First-principles data

Calculations on holes in HfNCl [R-3m] with r²SCAN with spin–orbit coupling yield a peak thermoelectric power factor per relaxation time at 300 K of 4.1 ×10¹⁰ W/(m K² s), a peak thermoelectric power factor per relaxation time at 600 K of 9.7 ×10¹⁰ W/(m K² s) and a peak thermoelectric power factor per relaxation time at 900 K of 18 ×10¹⁰ W/(m K² s).
Calculations on electrons in HgZnS2 [Pmn21] with r²SCAN with spin–orbit coupling yield a peak thermoelectric power factor per relaxation time at 300 K of 1.3 ×10¹⁰ W/(m K² s), a peak thermoelectric power factor per relaxation time at 600 K of 3.6 ×10¹⁰ W/(m K² s) and a peak thermoelectric power factor per relaxation time at 900 K of 6.6 ×10¹⁰ W/(m K² s).
Calculations on electrons in IrAsS$_{4}$ [#12] with r²SCAN with spin–orbit coupling (remark: The undoped crystal's own electrons and holes change the coefficient by 10 μV/K or more up to 10¹⁹ per cm³ at 600 K and up to 10¹⁹ at 900 K, and the second set's often at heavier doping and lower temperature too. Those values hang on the gap, and on giving electrons and holes the same relaxation time. r2SCAN usually makes a gap too narrow. HSE06 gives these bands a gap of 0.91 eV) yield a peak thermoelectric power factor per relaxation time at 300 K of 5.4 ×10¹⁰ W/(m K² s), a peak thermoelectric power factor per relaxation time at 600 K of 16 ×10¹⁰ W/(m K² s) and a peak thermoelectric power factor per relaxation time at 900 K of 28 ×10¹⁰ W/(m K² s).
Calculations on holes in K$_{2}$Pt [#225] with r²SCAN with spin–orbit coupling (remark: The undoped crystal's own electrons and holes change the coefficient by 10 μV/K or more up to 10¹⁸ per cm³ at 600 K and up to 10²⁰ at 900 K, and the second set's often at heavier doping and lower temperature too. Those values, of which some even have their sign reversed, hang on the gap, and on giving electrons and holes the same relaxation time. HSE06 gives these bands a gap of 1.79 eV; The holes are so heavy that they may hop rather than move in bands, which the calculation assumes) yield a peak thermoelectric power factor per relaxation time at 300 K of 8.5 ×10¹⁰ W/(m K² s), a peak thermoelectric power factor per relaxation time at 600 K of 6.6 ×10¹⁰ W/(m K² s) and a peak thermoelectric power factor per relaxation time at 900 K of 5.1 ×10¹⁰ W/(m K² s).